{"compound": "monoclinic Ba4PbSeBr2", "space_group": "P2/m", "method": "r2SCAN+rVV10", "formation energy [eV/atom]": -1.78}